compound	space group	system	theory	remark	surface energy [J/m²]
Bi2 Ni1 O6	P4_2/mnm, no. 136	(210) surface	r2SCAN meta-GGA	-	0.87
N1 Nd3 Se3	Pnma, no. 62	(100) surface	r2SCAN+rVV10	-	0.52
Ca7 Ir16 O48 V1	P1, no. 1	(110) surface	r2SCAN meta-GGA	-	0.95
N3 Sc2 Ti2	C2/m, no. 12	(31-1) surface	r2SCAN meta-GGA	-	1.53
Cu3 Pd1 Sr4	Pmm2, no. 25	(001) surface	r2SCAN meta-GGA	-	0.36
Na9ScMo6O24	R-3	(01-12) surface	r2SCAN meta-GGA	-	0.43
Li2 Ni3 Zn4	P-3m1, no. 164	(11-20) surface, non-spin-polarized	r2SCAN meta-GGA	-	1.33
Ca3 Mg1 O8 Sn2	C2/c, no. 15	(310) surface	r2SCAN meta-GGA	-	1.16
AuCu3-type YIn3	Pm-3m, no. 221	(111) surface	r2SCAN meta-GGA	-	0.68
Mo1 O4 Zr1	P2/c, no. 13	(111) surface	r2SCAN meta-GGA	-	1.17
Pd7 Se4	P2_12_12, no. 18	(101) surface	r2SCAN+rVV10	perhaps lowered by a distortion	1.14
B20 nickel monosilicide	-	(210) surface, non-spin-polarized	DFT (PBEsol)	-	1.21
C16 Sn1 Ta8 Ti7	P-1, no. 2	(001) surface	r2SCAN meta-GGA	-	1.87
arsenopyrite-type rhodium diantimonide	-	(001) surface	r2SCAN meta-GGA	-	0.94
N6 Sc5 Ti1	C2/m, no. 12	(10-1) surface	r2SCAN meta-GGA	-	1.38
Ga1 Li1 Mg6 O8	P4/mmm, no. 123	(201) surface	r2SCAN meta-GGA	may be polar	1.42
Al1 Nb6 Os1	Pm-3, no. 200	(110) surface	r2SCAN meta-GGA	-	2.81
Ni7 Pt1 Si8	P-1, no. 2	(10-1) surface, non-spin-polarized	r2SCAN meta-GGA	-	1.85
Cu4 Si4 Y3	Immm, no. 71	(114) surface	r2SCAN meta-GGA	-	1.51
ordered Hf0.75Ti0.25V2	Cm, no. 8	(101) surface	r2SCAN meta-GGA	-	2.06
Se6 Ta2 V1	C2/m, no. 12	(20-1) surface	r2SCAN+rVV10	-	0.17
D03 Ta3W	-	(210) surface	r2SCAN+rVV10	-	3.36
Cu1 Ga1 Mg2 S4	I-42m, no. 121	(110) surface	r2SCAN+rVV10	-	0.73
La2 O2 Sb1	I4/mmm, no. 139	(100) surface	r2SCAN meta-GGA	-	0.72
MgSn(BO3)2	R-3	(01-12) surface	r2SCAN meta-GGA	-	1.11
Nb8 Rh1	R-3, no. 148	(0001) surface	r2SCAN meta-GGA	-	2.55
Rh1 Sn4 Sr1	Cmcm, no. 63	(112) surface	RPBE	-	0.41
Ni5HfO4(BO3)2	Pnma	(010) surface	r2SCAN+U	-	1.36
Ca2 Ga1 N1 Sn1	P2_1/m, no. 11	(011) surface	r2SCAN+rVV10	-	0.77
Ag1 Fe1 O7 V2	P-1, no. 2	(112) surface	r2SCAN+U	-	0.49
B1 Be1 Mo2	Amm2, no. 38	(100) surface	r2SCAN meta-GGA	-	3.64
lithium aluminum disulfide (LiAlS2)	Pna2_1, no. 33	(110) surface	r2SCAN+rVV10	-	0.77